Simulation summary

## rhombohedral In2PAs (11-20) surface (R-3m, No. 166), 7.8 Å film
DFT-LDA results
workfunction: 4.94 eV